r²SCAN+rVV10 run on otherwise H-covered AlN(0001)-2×2 with N adatoms, reaction OH* + H* → H2O(g) (recombinative desorption) at an adatom and the nearest rest atom (N-H and Al-OH), 1.00 nm² cell (remark: other bonds change too) finished: zero-point correction to the reaction energy (to the separated products) = -0.07 eV